Computed values

## Sr2VS4 (I4/mmm)
r2SCAN results
ΔHf: -1.7 eV/atom

## Sc2CoIn (P4/mmm)
r2SCAN results
ΔHf: -0.5 eV/atom

## CoPtCuAl5 (P4mm)
PET-OMat-S (machine-learned potential) results
ΔHf: -0.4 eV/atom

## FeSeSN3Cl2 (P-1)
MACE-MPA-0 (machine-learned potential) results
remark: doubtful: it includes the strain energy of another functional's geometry
ΔHf: 0.2 eV/atom

## PdCu2Sn4 (R-3m)
PBEsol results
ΔHf: -0.2 eV/atom

## MnPt3Ni4 (P4/mmm)
LDA results
remark: not the ground state; doubtful: the cell isn't fully relaxed
ΔHf: 0.0 eV/atom

## Hf4NbN4 (I4/m)
r2SCAN results
ΔHf: -1.7 eV/atom

## Li2SnTe3 (Cm), Cm configuration
LDA results
remark: doubtful: it includes the strain energy of another functional's geometry
ΔHf: -0.5 eV/atom

## LaPtGa5 (P4/mmm)
PBEsol results
ΔHf: -0.6 eV/atom

## MgAg2GeSe4 (Aem2)
vdW-DF results
remark: doubtful: it includes the strain energy of another functional's geometry
ΔHf: -0.4 eV/atom

## Sc2NiIn8 (P4/mmm)
r²SCAN+rVV10 results
ΔHf: -0.4 eV/atom

## Ge2PbS3 (P-3m1)
HSE06 results
remark: doubtful: it includes the strain energy of another functional's geometry
ΔHf: -0.2 eV/atom

## LiTiIrSn (F-43m)
PBEsol results
ΔHf: -0.7 eV/atom

## HfPt2Se6 (C2/m)
r2SCAN results
remark: doubtful: it includes the strain energy of another functional's geometry
ΔHf: -0.8 eV/atom

## ordered In0.25Ga0.5Al0.25Sb (I-4)
r2SCAN results
ΔHf: -0.2 eV/atom

## TaCoRu (P63/mmc)
HSE06 results
ΔHf: -0.2 eV/atom